{"formula": "InGaZnO4 in a low-density amorphous state at 5.24 g/cm³", "case": "O atom (neighbours In at 2.11 Å (which has 4 O), In at 2.14 Å (4 O), In at 2.20 Å (5 O), In at 2.32 Å (6 O); 3.58 Å from the defect) at an O vacancy with one H 4.1 Å away (charge 0; as H on metal; the missing O was bonded to 2 In and 1 Zn; the metals nearest to the vacant site are In at 1.8 Å, In at 1.9 Å, Zn at 2.2 Å, Zn at 2.5 Å and In at 3.5 Å)", "xc": "HSE06 on r2SCAN geometries", "remark": "a learned potential made the glass; this form is never the stable one in HSE06", "integrated s spin density within the atom's PAW sphere [electrons]": 0.005, "atomic p spin population (PAW sphere) [electrons]": 0.041}